InP in F-43m, Bi on P's site at the P core of the 90° Shockley partial, Burgers vector 1/6⟨112⟩, line along ⟨110⟩, glide plane (111), core structure: glide set, with the double-period reconstruction, one defect per 16.7 Å of line | r2SCAN | nearest-neighbor distance of Bi at the dislocation core, charge state 0: 2.64 angstrom | Löwdin charge on Bi at the dislocation core in charge state 0: 0.18 e | distance r from the core center, most stable site, charge state 0: 0.6 angstrom | ΔV/V (Voronoi) of its most favorable site in the clean core (q = 0): -4.6 %
amorphous In2O3, O atom (neighbours In at 2.20 Å (which has 4 O), In at 2.23 Å (6 O), In at 2.32 Å (5 O), In at 2.42 Å (5 O); 2.43 Å from the defect) at an O vacancy holding one H (charge +1; as H on metal; the missing O was bonded to 3 In; nearest metals In at 2.1 Å, In at 2.2 Å, In at 2.3 Å, In at 3.1 Å and In at 3.2 Å) | r²SCAN ΔSCF (remark: not checked against measurements; a learned potential made the glass; without the cell's charged background, about 0.2 eV higher per unit of positive charge) | O 1s core-level binding energy shift relative to the O average in the defect-free film: -0.35 eV
MgZn3Se4 in P-43m, Zr on Mg's site, an ordered alloy | DD-RSH-CAM (remark: less sure for a partly filled d or f shell) | charge-state transition level (2+/+) referenced to the VBM: 1.80 eV | charge-state transition level (2+/+) under the CBM: 1.58 eV | charge-state transition level (+/0) referenced to the VBM: 2.77 eV | charge-state transition level (+/0) under the CBM: 0.61 eV
reaction in which H2O2 in water oxidizes the gallium–phosphorus bond of the GaP model cluster Ga(OH)2(H2O)-PH2, 3 extra explicit H2O, [etchant] = 1 M, multistep oxidation pathway | ωB97M-V/C-PCM//B3LYP-D4 (remark: this method missed its lab check; the change with temperature is unreliable; probably too high, as this functional overestimates saddles with a long O-O bond; the metal has fewer neighbors than in many solids, so may react far more easily than its film; the metal may hold too few waters; ωB97M-V's barriers on metals are below measured ones) | log10(k_Eyring/s⁻¹) per bond at 80 °C with 1 mol/L etchant: -1.7
extra Cl atom at an interstitial site near the amorphous HfO2/amorphous InGaZn4O7 interface, 3.2 Å into the amorphous InGaZn4O7 from interface 2, bonded to 3 Hf + 1 In + 1 Zn at charge +3, bonded to 2 Zn at charge -1 | HSE06 (remark: one site in one model; this method missed its lab check) | isotropic 17O hyperfine splitting constant of the atom bearing the most spin density, in the 0 charge state: -69.8 MHz
CH3 adsorbed on Si-terminated C54-TiSi2(111) precovered with 3.9 (Cp) per nm², lateral cell area: 1.82 nm² | rev-vdW-DF2 (remark: the layer has a lower arrangement that the search missed) | nearest surface Si distance from adsorbate C: 1.93 angstrom | carbon–hydrogen bond length in the adsorbate: 1.10 angstrom
α-Al2O3(0001) chlorinated to 5.1 terminal Cl and 5.1 bridging OH per nm², Ti atom (in C9H21O3Ti; bonded to 3 O, and to 3 O of the surface) of the adsorbed product of the step O-H* + Ti(OiPr)4 → O-Ti(OiPr)3* + iPrOH, coverage = 0.73/nm2 | PBEsol ΔSCF on r²SCAN+rVV10 geometries (remark: its lab check passed, but had no case like this; its calibration, in a metal, may not carry over; the product may have lower forms; less sure, as electrons probably drifted into a level that the hole pulls down; less sure for a transition metal in a compound) | Ti 2p3/2 core ionization energy (relative to the vacuum level of the surface with no adsorbate, calibrated using one experimental peak): 464.24 eV
monoclinic hafnium dioxide, zirconium-on-hafnium substitution paired with the nitrogen interstitial, charge state +1 | r2SCAN (remark: such values missed their lab check) | initial-state EB(defective) − EB(pristine) for O 1s, averaged over 2 atoms 1.5 Å from the defect center: 2.42 eV | initial-state chemical shift of the oxygen 1s binding energy for one atom 2.3 Å from the centre of the defect, referenced to the perfect lattice: 0.23 eV | initial-state chemical shift of the oxygen 1s binding energy for one atom 2.4 Å from the centre of the defect, referenced to the perfect lattice: 0.43 eV | initial-state chemical shift of the oxygen 1s binding energy for one atom 2.5 Å from the centre of the defect, referenced to the perfect lattice: 0.26 eV | initial-state chemical shift of the oxygen 1s binding energy for one atom 3.0 Å from the centre of the defect, referenced to the perfect lattice: 0.38 eV | initial-state O 1s core-level shift (CLS, binding-energy scale) from the perfect lattice for one atom in the shell 3.1 Å from the defect center, ranked 3rd of the shell's 3 site classes by decreasing value: 0.09 eV
amorphous Al3O3N network, reaction Al-O + H2 → Al-H + H-O of one molecule with one Al-O bond, one 1.74 Å bond picked for low TS energy and forming Al–O–Al angles of 117° and 126°, with 3 O and 1 N on the attacked Al and 3 Al on the leaving O | r²SCAN on r²SCAN+rVV10 geometries (remark: not checked against measurements; a learned potential made the glass; the search is unsure in glasses with a metal) | energy of the pre-reaction complex relative to the gas-phase molecule and the bare glass: 0.70 eV
Ti2AlC in P63/mmc, P migration by the interstitial mechanism, in the fastest direction, within the (001) plane | PBEsol + harmonic transition-state theory on rescaled r²SCAN geometries and vibrations (remark: not checked against measurements; most of the impurity would be trapped at vacancies, so a measured diffusivity would be lower) | log₁₀[D(100 °C)/(m² s⁻¹)]: -11.1 | log₁₀[D(400 °C)/(m² s⁻¹)]: -8.9 | log₁₀[D(800 °C)/(m² s⁻¹)]: -7.9 | activation energy for diffusion from the Arrhenius slope at 400 °C: 0.37 eV | common logarithm of the diffusion frequency factor D₀ in m²/s at 400 °C: -6.2
amorphous HfO2/monolayer WSe2 stack, W atom (bonded to 5 Se at 2.47 to 2.55 Å; 2.6 Å from the defect's centre; 3.0 Å into the monolayer WSe2 from the other interface) at a Se vacancy (charge -2; 1.6 Å into the monolayer WSe2 from the interface) in a stack | r²SCAN ΔSCF on HSE06+D3(BJ) geometries (remark: atoms' shifts narrowly missed their lab check; one small model of the interface) | W 4f binding energy shift with respect to the same atom without the defect: -1.32 eV
monoclinic gallia, iron-on-gallium substitution paired with an indium-on-gallium substitution, charge 0, spin 5/2, on the Ga site with 6 O at a mean 2.00 Å and the Ga site with 6 O at a mean 2.00 Å, about C1 symmetry, nucleus: O with 1 Ga at 1.82 Å, 1 Fe at 1.94 Å and 1 In at 2.10 Å, 1.94 Å from the atom with the most spin | r²SCAN on HSE06 geometries | ¹⁷O CQ: 3.66 MHz | spin density integrated over the atom's Voronoi cell: 0.160 electrons
vacancy-compensated In-doped Pca2₁ ZrO2, In on 6.25% of cation sites and vacancies on 1.56% of O sites, (001) layer under equibiaxial strain of +2%, one Zr30In2O63 special quasi-random cell, domain-wall-free polarization reversal through the tetragonal phase | HSE06 on r²SCAN+rVV10 geometries (remark: the tetragonal structure is no minimum here, so the path may pass by others) | calculated E_gap (at the transition state): 5.02 eV
a-InZnO (In:Zn = 2:1), O atom (bonded to 1 In and 3 Zn; 2.74 Å from the defect) at interstitial H (charge -1; as H on metal; nearest metals In at 1.9 Å, In at 2.0 Å, In at 2.2 Å, In at 3.0 Å and Zn at 3.3 Å) | r2SCAN (remark: not checked against measurements; a learned potential made the glass; usually not the lowest form at this charge; includes a lasting rearrangement of the glass; without the cell's charged background, about 0.2 eV higher per unit of positive charge; with the core hole its sign may differ) | O 1s binding energy shift without final-state effects, relative to the O average in the defect-free film: 0.16 eV | initial-state ΔBE(O 1s) vs. the same atom without the defect: -0.01 eV
interstitial H in amorphous SnO2, 156-atom sample no. 4, Fermi level at the conduction band minimum, against ½H2 | HISS (remark: a learned potential made the glass; not checked against measurements; includes a lasting rearrangement of the glass) | lowest formation energy over all sites for a hydroxyl next to two trapped electrons at charge -1: -1.34 eV
pristine Cu(100), As atom (bonded to 3 H, and to Cu of the surface) of intact adsorbed AsH3, coverage = 0.99/nm2 | r²SCAN ΔSCF on r²SCAN+rVV10 geometries (remark: its lab check passed, but had no case like this; its calibration, in a metal, may not carry over) | As 3d5/2 binding energy (referenced to the Fermi level, calibrated to one measured line): 42.83 eV